PBE0-D3(BJ)//ωB97X-D3(BJ) gives the gas-phase dissociation AlMe2(SiCl3) → AlMe(SiCl3) + CH3 (remark: not checked against measurements) an energy required to break the bond at T = 0 K of 3.33 eV. CCSD(T)//ωB97X-D3(BJ) predicts that the reaction ZrCl(NH₂)(g) + e⁻ → Zr(NH₂)⁺(g) + Cl(g) + 2e⁻ (remark: not checked against measurements; a ground state's spin is unsure) has a minimum energy thermochemically required for the reaction at 0 K of 11.26 eV. r²SCAN+rVV10 gives Er-doped polar orthorhombic ZrO₂ (Pca2₁) with Er on 18.8% of cation sites and charge-compensating vacancies on 4.69% of O sites (zero stress, one Zr₂₆Er₆O₆₁ special quasirandom structure (SQS)) (remark: the polar phase is strongly distorted; a more distorted form of the stress-free polar phase is lower; linear only in small fields) a direction-averaged clamped-strain static permittivity of 29.8, a static relative permittivity εr along the long axis a at constant strain of 22.5, a low-frequency dielectric constant along [010], clamped cell of 26.5 and an ε33^S (static, polar axis c) of 40.3. r²SCAN+rVV10 predicts that the ligand transfer F* + Hacac → acac* + HF, which hands acac to a top Al atom (originally bonded to 3 O and 3 F) on fluorinated α-Al2O3(0001), with 15.3 F per nm² (1.37 nm² cell) (remark: not checked against measurements; a surface atom is also pulled from its site) has a ΔE_rxn (separated reactants → adsorbed products, before desorption) of 1.56 eV. detailed balance with unit sticking on optB88-vdW//rev-vdW-DF2 gives H₂O_ads on iridium (111) (remark: the same calculation in rev-vdW-DF2 missed its lab check on binding energies) a log10 k_des (s⁻¹) at 200 °C of 10.1, a log10 k_des (s⁻¹) at 300 °C of 10.9 and a log10 k_des (s⁻¹) at 400 °C of 11.4. ωB97M-V without VV10//ωB97X-D3(BJ) gives gaseous GeH2(OMe2) (name: (dimethyl ether)dihydridogermanium) (remark: not checked against measurements) an average static electronic dipole polarizability of 10.7 Å3. r²SCAN gives polar orthorhombic (Pca21) HfO2 with Nb on 6.25% of the cation sites and N on 3.12% of the anion sites (stress-free, one quasi-random Hf30Nb2O62N2 cell) a direction-averaged clamped-strain static permittivity of 23.1, a static relative permittivity εr along the long axis a at constant strain of 19.7, a low-frequency dielectric constant along [010], clamped cell of 25.2 and an ε33^S (static, polar axis c) of 24.3. LDA predicts that Mg-doped tetragonal (P42/nmc) ZrO₂ with Mg on 3.12% of cation sites and compensating vacancies on 1.56% of O sites (in-plane cell vectors of the polar phase's (111) plane scaled by -1% biaxial strain, own orientation of lowest energy, one special quasi-random Zr₃₁MgO₆₃ cell) (remark: not checked against measurements) has a shortest pseudocubic lattice parameter of 5.020 Å, a length of the middle pseudocubic axis of 5.022 Å and a longest pseudocubic lattice parameter of 5.102 Å. CCSD(T)//ωB97X-D3(BJ) predicts that gaseous Li(OAc) (name: (acetato)lithium) (remark: not checked against measurements; more diffuse functions might bind the anion more) has an EA_adiab of 0.17 eV and a first VDE of the corresponding monoanion of 0.19 eV. RPBE//rev-vdW-DF2 gives the elementary step Ti(NH₂)I₂* → TiI₂* + NH₂* on TiN(100) with mixed N/Ti termination (remark: this method puts whole depositions too far uphill) a ΔE_rxn (species adsorbed separately) of 1.15 eV. r²SCAN gives a Si dangling bond (backed by two O and one Si) with added F near the interface of SiO2 on Si(110) (1.4 Å into the a-SiO₂ from interface 1) (remark: one site in one model; the site was built around H, so may be tight; a lower structure may be missing; not checked against measurements) a passivation energy relative to F₂ molecules (negative if exothermic) with the Fermi level at Si midgap of -5.84 eV and a reaction energy for passivation by HF with release of 1/2 H₂ (EF at Si mid-gap, negative = exothermic) of -3.03 eV. HSE06 (relaxed in HSE06) predicts that Cl_O in a-InGaZnO₄ (cooling rate 270 K/ps) (O site originally coordinated by three Zn (1.89, 1.95, 2.10 Å) and one In (2.17 Å), EF at the CBM, referenced to ½Cl₂ and ½O₂) (remark: a learned potential made the glass; not checked against measurements; one site in one model; includes a lasting rearrangement of the glass) has a defect formation energy E^f[X^q] for q = +1 of 0.85 eV and a defect formation energy E^f[X^q] for q = -1 of 1.47 eV. RPBE gives a single Co adatom on Co(0001) at −1.5% biaxial strain a shortest adatom–Co bond length at the saddle point of the hop with the lowest activation energy of 2.23 Å, a Δz from the clean surface's topmost atom, at the saddle point of the hop with the lowest activation energy of 1.77 Å, a Bader charge in the transition state (TS) of the easiest hop of 0.08 e and an abs(μ_spin) on the adatom (Hirshfeld, easiest-hop saddle) of 2.18 μ_B. transition-state theory on r²SCAN+rVV10 gives the reaction Ru(dmbd)(CO)3 → Ru(dmbd)(CO)2* + CO (Ru(dmbd)(CO)3 = tricarbonyl(2,3-dimethylbutadiene)ruthenium) at a full inhibitor layer of acetylacetone (enol) (bound by Hacac + NH2* → C5H7O2* + NH3; 3.4 per nm²), less one molecule per cell, on a-Si₃N₄ with an areal density of 4.3 per nm² for NH₂ and 4.3 per nm² for NH (at a gas pressure of 10 Pa, in a 1.16 nm² simulation cell) (remark: not checked against measurements; a higher saddle may lie on the way; a spectator ligand has slipped on or left its metal; from a constrained structure, not a true saddle; its edge-sharing tetrahedra may be unusually reactive; one patch of a glass that a learned potential made; the constraint may raise the top; the slab has a lower form; the true top may be higher; with estimated vibrations) a log10 of the net turnover frequency in s⁻¹ at 150 °C, neglecting competing reactions of -36.2, a log10 of the net turnover frequency in s⁻¹ at 250 °C, neglecting competing reactions of -29.4 and a log10 of the net turnover frequency in s⁻¹ at 350 °C, neglecting competing reactions of -24.7. r²SCAN with semicore states predicts that an O atom (bonded to 1 In and 3 Zn at 1.93 to 2.11 Å) in amorphous In-Ga-Zn-O (In:Ga:Zn = 1:3:6) (quenched sample no. 1, free of defects) (remark: such values missed their lab check; a learned potential made the glass) has a nuclear quadrupole coupling constant C_Q of ¹⁷O of 2.27 MHz. PBEsol on r²SCAN geometries predicts that Ir on Ta's site in amorphous Ni50Ta50 (mean over sites) (remark: not checked against measurements; a learned potential made the glass; only 2 sites gave a value; sites were chosen for an easy hop of the host's atom) has an attractive interaction energy with a neighbouring Ta vacancy (negative if repulsive) of -0.46 eV and a migration energy for exchange with a neighbouring Ta vacancy of 0.86 eV. rev-vdW-DF2//r²SCAN+rVV10 gives bis(ethylcyclopentadienyl)ruthenium adsorbed on a full inhibitor layer of bis(dimethylamino)dimethylsilane (bound by SiMe2(NMe2)2 + H* → SiC4H12N* + C2H7N; 0.7 per nm²) on amorphous SiO₂ with a methylated surface, used as a model of SiOCH, having 2.8 Si-CH₃ and 1.4 OH per square nanometer (supercell area of 1.45 nm²) (remark: not checked against measurements; one patch of a glass that a learned potential made; the slab may have a lower form) a non-dissociative adsorption energy (negative if bound) of -0.70 eV. ωB97M-V/SMD//B3LYP-D4 gives the wet-etch step in which HF in water breaks the Si-O bond of the SiO₂ cluster model SiF₃-OSi(OH)₂F (associative pathway, 3 additional explicit waters, etchant concentration 1 mol/L) (remark: this method missed its lab check; the change with temperature is unreliable) a Gibbs free energy barrier at 80 °C (largest rise from the reactants or any preceding minimum) of 32.5 kJ mol⁻¹ and a lg(k/s⁻¹) per bond from Eyring theory at 80 °C and c(etchant) = 1 mol/L of 8.1. r²SCAN on HSE06 geometries gives a Sn–Fe defect pair (Sn_Si–Feᵢ) in diamond cubic elemental silicon (space group Fd3̄m, #227) (charge +1, spin 3/2, about C2v symmetry, nucleus: Si with 4 Si at 2.35 to 2.36 Å, 4.55 Å from the atom with the most spin, mean of 2 alike) (remark: the isotropic part lacks core polarization) a ²⁹Si Fermi contact term of -3.44 MHz and a silicon-29 dipolar hyperfine coupling constant (A∥ − A_iso)/2 of -0.38 MHz. HSE predicts that Bi on P's site in free-standing monolayer phosphorene has a lowest-energy charge state for a mid-gap Fermi level of 0.00 e and a one and only stable charge state of 0.00 e. GGA-PBEsol predicts that La,Gd-codoped t-ZrO₂ (P42/nmc) with 3.12% La and 3.12% Gd on the cation sublattice and 1.56% of O sites vacant for charge compensation (zero stress, one Zr₃₀LaGdO₆₃ special quasirandom structure (SQS)) (remark: not checked against measurements) has a mean high-frequency relative permittivity of 5.52. ωB97X-D3(BJ) gives gaseous TaF4(OtBu) (name: (tert-butoxo)tetrafluorotantalum) a shortest Ta–F bond length (central atom to ligand) of 1.876 Å, a maximum centre-to-ligand Ta–F distance of 1.890 Å, a r(Ta-O) of 1.825 Å, a smallest F–Ta–F bond angle of 86 °, a largest F–Ta–F bond angle of 165 ° and a F-Ta-O bond angle (min.) of 97 °. scalar-relativistic MP2 gives an isolated pair of neutral In and Cs atoms (lowest electronic state found, head-on collision, by centre-of-mass energy) (remark: not checked against measurements) a r_min(E = 1 eV) of 2.569 Å, a r_min(E = 3 eV) of 2.307 Å, a r_min(E = 10 eV) of 1.954 Å, a r_min(E = 30 eV) of 1.621 Å, a r_min(E = 100 eV) of 1.278 Å and a r_min(E = 300 eV) of 1.009 Å. LDA + Kubo-Greenwood on PBEsol geometries predicts that randomly placed C vacancies in WC (space group P-6m2) (5.9 per 100 lattice sites, or 12% of the C sites, atoms at rest, averaged over directions) (remark: not checked against measurements; the extrapolation to zero broadening is over 20% unsure) has a residual electrical resistivity of 110 μΩ-cm and a specific residual resistivity of the defects ρ0/c of 19 μΩ cm per % of sites. r²SCAN+rVV10 gives Nb on Hf's site beside a vacancy of S in free-standing monolayer 1T-HfS2 (remark: depends on the cell's size; a lower bound, as the guest's own compounds aren't counted; not checked against measurements) a formation energy of the neutral defect, Hf-rich, relative to body-centred cubic Nb of 3.03 eV and a formation energy of the neutral defect, S-rich, relative to body-centred cubic Nb of 0.42 eV. ωB97M-V//ωB97X-D3(BJ) predicts that the gas-phase ion-pair formation e⁻ + RuBr2(CO)2 → RuBr2(CO)⁻ + CO⁺ + e⁻ (remark: not checked against measurements) has a minimum energy thermochemically required for the reaction at 0 K of 12.46 eV. PBEsol (partly with r²SCAN force constants) + T-matrix and Boltzmann transport predicts that Fe replacing Ga (Fe_Ga) in β-gallium sesquioxide (octahedral Ga site, charge +2, 3 unpaired electrons, no free-carrier scattering, 1e20 defects/cm³) (remark: the same calculation in r2SCAN missed its lab check on dopants that give free carriers; the defect's scattering is probably a little low; leaves out scattering by the defect's spin or reorientation; the change in the bonds probably reaches beyond the atoms calculated; sensitive to a small gap between the defect's levels) has a mean phonon-defect scattering rate at 1.5 THz (force-constant perturbation only) of 3.3 ns⁻¹, a mean phonon-defect scattering rate at 2 THz (force-constant perturbation only) of 12 ns⁻¹, a mean phonon-defect scattering rate at 3 THz (force-constant perturbation only) of 46 ns⁻¹, a mean phonon-defect scattering rate at 4 THz (force-constant perturbation only) of 62 ns⁻¹ and a mean phonon-defect scattering rate at 6 THz (force-constant perturbation only) of 75 ns⁻¹. r²SCAN+rVV10 predicts that pyridine adsorbed on bare CoSi2(111), ending in a Si-Co-Si trilayer (coverage 0.91 × 10¹⁴ cm⁻², molecular state) (remark: not checked against measurements) has a binding energy to the surface (negative if bound) of -1.43 eV. rev-vdW-DF2 predicts that the reaction AlH(dmap)* → Al(dmap)* + H* on Cu(111) (dmap: 1-dimethylamino-2-propoxide) (remark: this method puts whole depositions too far uphill) has a ΔE_rxn (species adsorbed separately) of -0.14 eV. HSE06 on r²SCAN+rVV10 geometries predicts that an unsupported 6-cation-layer HfO₂ (100) slab cleaved from the centrosymmetric orthorhombic Pbcn phase (ε∥ = -1.5% (biaxial), both faces clean, (hkl) in the 4.9 × 5.7 × 5.2 Å setting) (remark: this method missed its lab check; the k-mesh can miss a band edge) has an ionisation potential from the bulk valence band maximum averaged over the two faces of 8.76 eV. HSE predicts that Os replacing Al (Os_Al) in 2H-aluminium nitride (lowest-energy configuration for each charge state) (remark: not checked against measurements) has a change in defect formation energy at -1.5% volumetric strain under hydrostatic deformation, charge state +1, Fermi level at the VBM of 72 meV, a change in defect formation energy at +1.5% volumetric strain under hydrostatic deformation, charge state +1, Fermi level at the VBM of -69 meV, a formation energy at -2% (001) biaxial strain relative to the unstrained crystal, charge state +1, Fermi level at the valence band maximum of 139 meV, a formation energy at +2% (001) biaxial strain relative to the unstrained crystal, charge state +1, Fermi level at the valence band maximum of -104 meV, an E_form(ε = -1%) − E_form(ε = 0), uniaxial σ ∥ [100], q = +1, EF = EV, lowest-energy orientation of 17 meV and an E_form(ε = +1%) − E_form(ε = 0), uniaxial σ ∥ [100], q = +1, EF = EV, lowest-energy orientation of -19 meV. harmonic transition-state theory on rev-vdW-DF2 predicts that the reaction Ru(chd)(CO)3* → Ru(cyclo[CH2CHCHCHCHCH])(CO)3* + H* on Ru(0001) precovered with 7.5 O per nm² (1.59 nm² cell, chd: 1,3-cyclohexadiene) (remark: this method missed its lab check on clean surfaces' barriers; may be too fast, as any rise to the separated fragments isn't counted) has a log10 k_fwd (s⁻¹) at 200 °C of 3.8, a log10 k_fwd (s⁻¹) at 300 °C of 5.7, a log10 k_fwd (s⁻¹) at 400 °C of 7.1 and a common logarithm of the reaction probability per surface collision from the gas phase at 300 °C, layer blocking not included of 0.0.